formula	case	method	remark	quadrupole coupling C_Q of ⁷¹Ga [MHz]
InGaZnO<sub>4</sub> quenched into the amorphous state at 3 K ps⁻¹	Ga atom (bonded to 4 O at 1.83 to 1.88 Å) (the lower in coupling of 2 such), defect-free, quenched sample 8	LAK on r2SCAN geometries	such values missed their lab check; a learned potential made the glass	-15.5